Computed values

formula & space group & system & theory & calculated gap between filled and empty levels [eV] \\
\hline
ordered Sn0.5Ge0.5Se0.5Te0.5 & Cc, no. 9 & indium atom occupying a tin lattice site (In(Sn)), 1 in 8 & WC & 0.000 \\